compound; system; method; remark; VBM of the upper half of the slab vs. vacuum [eV]; conduction band edge of the slab's upper half on the absolute (vacuum) scale [eV]
AlN(10-10), with one OH on each top Al and one H on each top N, after adsorbing 4.3 HF per nm²; 0.93 nm² cell; HSE06//r²SCAN+rVV10; "a rebuilt layer, which a real surface needn't reach; the starting surface has a lower form"; -5.90; -0.82
a rearranged form of amorphous SiO2 with OH, after replacing 1.4 OH per nm² by F; 1.45 nm² cell; HSE06//r²SCAN+rVV10; one patch of a glass that a learned potential made; -9.31; -1.78
a rearranged form of amorphous Al2O3 with OH, after adsorbing 7.2 HCl per nm²; 1.11 nm² cell; r²SCAN+rVV10; "a rebuilt layer, which a real surface needn't reach; one patch of a glass that a learned potential made"; -7.71; -3.26
H-covered bixbyite In2O3(111) (6.8 H/nm², initially bare); 1.78 nm² cell; HSE06//r²SCAN+rVV10; "a rebuilt layer, which a real surface needn't reach; electrons probably enter the slab's conduction band, so it's sensitive to the cell and method; its electronic state is in doubt"; -3.39; -3.24